| Crystal | Case | Theory | Remark | min E_seg vs. substitutional solute in bulk Rh (E_seg < 0: segregation favored) [eV] |
|---|---|---|---|---|
| Hf at the fcc Rh Σ5 (210)[001] symmetric tilt GB | solute concentration at the boundary of 1 atom/0.81 nm² | RPBE | the same calculation in r2SCAN missed its lab check | -0.45 |